DFT results

We ran HISS on the (110) surface of Ti-Au compound Ti3Au5 [P4/mmm] (4.8 Å film) and found that its magnetic moment is 0.74 μB/atom.
When a neutral Ti-on-Nb antisite defect in hafnium niobium titanium carbide HfNbTi3C5 [R3m] (40-atom cell) is calculated with PBEsol, the density of states within about 0.4 eV of the Fermi level is 0.209 states/eV per atom.
When a neutral vacant Ga site (site 6 of 7) in Ga7PAs2Sb4 [Imm2] (28-atom cell, from the pure elements) is calculated with HSE06 (remark: doubtful: it includes the strain energy of another functional's geometry), the formation energy is 4.05 eV.
When the (100) surface of zirconium iron nickel silicide ZrFeNiSi2 [I-4m2] (7.4 Å film) is calculated with HSE06, the density of states within about 0.2 eV of the Fermi level is 0.573 states/eV per atom.
We ran PET-OMat-S (machine-learned potential) on the (010) surface of Zr-Co-Ga compound Zr2CoGa [P2_1/m] (5.6 Å film) and found that its surface energy is 1.73 J/m2.
We ran PET-OMat-S (machine-learned potential) on LiAgPbMnCl6 [R3] and found that its shear modulus (Hill average) is 9.19 GPa, its Young's modulus (Hill average) is 24.83 GPa, its highest zone-centre vibration of the computed cell is 235.8 cm⁻¹, its energy of mixing from Ag2PbMnCl6 and Li2PbMnCl6 in the R-3 structure is 1.293 meV/atom, its Poisson's ratio (Hill average) is 0.350 and its longitudinal speed of sound in a polycrystal is 3.235 km/s.
We ran PBEsol on the magnesium silver titanium sulfide MgAg2TiS4 [I-4] and found that its hole mass (harmonic mean over directions) is 1.012 m_e, its shear modulus (Hill average) is 11.99 GPa, its Young's modulus (Hill average) is 33.89 GPa, its elastic constant C11 is 77.83 GPa and its elastic constant C12 is 58.96 GPa.
We ran r2SCAN on the Ni-Cu compound Ni8Cu [I4/mmm] and found that its formation energy is 0.03 eV/atom.
We ran PBEsol on the Gd-Zn-Al compound GdZn2Al2 [Fmmm] and found that its magnetic moment is 1.41 μB/atom.
We ran r2SCAN on P replacing C in titanium niobium carbide TiNb2C2 [C2/c] (1 in 12) and found that its lattice constant a is 5.449 Å, its lattice constant b is 9.467 Å, its lattice constant c is 5.447 Å, its mean distance from the doped site to its 6 nearest neighbours is 2.346 Å and its change in volume per atom is 2.935 %.
When K2MgGeS4 [C2] is calculated with r2SCAN+D3(BJ), the volume is 25.6 Å³/atom.
We ran r2SCAN on the (10-10) surface of iridium fluoride IrF3 [R-3c] (7.1 Å film) and found that its electron affinity is 5.93 eV.